Within DFT-HSE06, the vacancy–magnesium complex (Va_O–Mg_Hf) in monoclinic HfO2 (charge -1, spin 1/2, on the O site with 3 Hf at a mean 2.08 Å, about C1 symmetry, nucleus: O with 2 Hf at 1.99 to 2.01 Å and 1 Mg at 2.11 Å, 3.63 Å from the atom with the most spin) is found to have a net p spin on the atom (in its PAW sphere) of 0.010 electrons.

The hydrogen–fluorine complex (H_i–F_i) in alpha-quartz O2Si (No. 154) (charge -1, spin 1/2, about C1 symmetry, nucleus: O with 2 Si at 1.61 Å, 2.31 Å from the atom with the most spin) was studied in DFT-HSE06 (remark: this charge is never the stable one), where its net p spin on the atom (in its PAW sphere) equals 0.019 electrons.

C on O's site next to a vacancy of O in HfZrO4 (Pc) (polar orthorhombic phase, Hf and Zr in alternate (001) planes, charge -1, spin 1/2, on the O site with 1 Hf and 2 Zr at a mean 2.11 Å and the O site with 2 Hf and 2 Zr at a mean 2.19 Å, about C1 symmetry, nucleus: O with 2 Hf at 2.03 to 2.12 Å and 1 Zr at 2.17 Å, 3.19 Å from the atom with the most spin) was studied in DFT-HSE06 (remark: this charge is never the stable one), where its net p spin on the atom (in its PAW sphere) equals 0.015 electrons.

A silicon–nitrogen divacancy (Va_Si–Va_N) in β-N4Si3 (No. 176) (charge +1, spin 1, on the N site with 3 Si at a mean 1.73 Å, about C1 symmetry, nucleus: N with 2 Si at 1.64 Å, 3.09 Å from the atom with the most spin) was studied in DFT-HSE06, where its net p spin on the atom (in its PAW sphere) equals 0.083 electrons.

The vacancy–chlorine complex (Va_Al–Cl_O) in sapphire (Al2O3) (charge +1, spin 1/2, about C1 symmetry, nucleus: O with 3 Al at 1.78 to 1.87 Å, 4.3 Å from the atom with the most spin) was studied in DFT-HSE06 (remark: the ground state is unsure), where its net p spin on the atom (in its PAW sphere) equals 0.022 electrons.

Within DFT-HSE06, a nitrogen–aluminum divacancy (Va_N–Va_Al) in w-AlN (charge +3, spin 3/2, about Cs symmetry, nucleus: N with 3 Al at 1.88 to 1.90 Å, with the most spin, mean of 3 alike) (remark: a state with opposed spins is lower; the ground state is unsure) is found to have a net p spin on the atom (in its PAW sphere) of 0.523 electrons.

Within DFT-HSE06, the oxygen self-interstitial in GaInO4Zn (No. 10) (Ga and Zn ordered in rows, charge +1, spin 1/2, about Cs symmetry, nucleus: O with 1 O at 1.31 Å and 2 In at 2.27 Å, part of the defect, 1.31 Å from the atom with the most spin) (remark: the state is in doubt) is found to have a net p spin on the atom (in its PAW sphere) of 0.358 electrons.

The boron–boron complex (B_Ga–B_Ga) in wurtzite GaN (charge +1, spin 1/2, about C1 symmetry, nucleus: N with 1 B at 1.64 Å and 3 Ga at 1.99 to 2.01 Å, 2.49 Å from the atom with the most spin) was studied in DFT-HSE06, where its net p spin on the atom (in its PAW sphere) equals 0.055 electrons.

The vacancy–magnesium complex (Va_Zn–Mg_Zn) in zincite (OZn) (charge +1, spin 3/2, about Cs symmetry, nucleus: O with 3 Zn at 2.01 to 2.02 Å, 3.63 Å from the atom with the most spin) was studied in DFT-HSE06, where its net p spin on the atom (in its PAW sphere) equals 0.670 electrons.

A silicon–oxygen divacancy (Va_Si–Va_O) in sinoite (N2OSi2) (charge -1, spin 1/2, about C1 symmetry, nucleus: N with 2 Si at 1.63 Å, 2.98 Å from the atom with the most spin) was studied in DFT-HSE06, where its net p spin on the atom (in its PAW sphere) equals 0.043 electrons.